First-principles data

crystal; space group; case; theory; remark; highest optical phonon frequency at Γ [cm-1]
rhombohedral ordered GeSe₀.₅Te₀.₅; R3m; ε = +3% along [11̄00], all other strain components zero; DFT (LDA); without LO-TO splitting; 206